According to r²SCAN, an O atom (bonded to 1 In and 2 Ga; 2.54 Å from the defect) at an O vacancy holding two H (charge 0; as two H on metals; the missing O was bonded to 2 In and 1 Ga; nearest metals Ga at 1.9 Å, Ga at 2.7 Å, In at 2.9 Å, Ga at 3.2 Å and In at 3.3 Å) in a-InGaO (In:Ga = 1:2) (remark: not checked against measurements; a learned potential made the glass; with the core hole its sign may differ) has an initial-state O 1s binding-energy shift (relative to its element's mean in the defect-free film) of -0.33 eV and an initial-state O 1s binding-energy shift (relative to the same atom without the defect) of -0.17 eV.

According to r²SCAN, an O atom (bonded to 1 In, 2 Ga and 1 Zn; 2.48 Å from the defect) at an O vacancy (charge +2; the missing O was bonded to 1 Ga and 2 Zn; nearest metals Zn at 2.1 Å, Ga at 2.1 Å, Zn at 2.9 Å, In at 2.9 Å and Ga at 3.1 Å) in a-InGaZnO$_{4}$ (cooling rate 3 K/ps) (remark: not checked against measurements; a learned potential made the glass; includes a lasting rearrangement of the glass; without the cell's charged background, about 0.2 eV higher per unit of positive charge; with the core hole its sign may differ) has an initial-state O 1s binding-energy shift (relative to its element's mean in the defect-free film) of 0.44 eV and an initial-state O 1s binding-energy shift (relative to the same atom without the defect) of 0.29 eV.

At the r²SCAN level, an O atom (bonded to 2 In and 1 Ga; 3.64 Å from the defect) at interstitial H (charge -1; as H on metal; nearest metals Ga at 1.7 Å, In at 2.2 Å, In at 2.8 Å, Ga at 2.9 Å and Ga at 3.1 Å) in a-InGaO (In:Ga = 2:1) (remark: not checked against measurements; a learned potential made the glass; the structure isn't a minimum in HSE06; usually not the lowest form at this charge; without the cell's charged background, about 0.2 eV higher per unit of positive charge; with the core hole its sign may differ) shows an initial-state O 1s binding-energy shift (relative to its element's mean in the defect-free film) of -0.21 eV and an initial-state O 1s binding-energy shift (relative to the same atom without the defect) of 0.04 eV.